Simulation summary

Calculations on silica [I-42d, #122] (+3% [110] uniaxial strain) with GGA-PBEsol yield an ε$_s$ of 3.9. When unstrained SiO2 (amorphous) is measured, the static permittivity is 3.9 (298 K).